Simulation summary

## Ga2Se3 [P6122], (0001) facet, 12.8 Å thick film
DFT-PBEsol results
ionization potential: 5.8 eV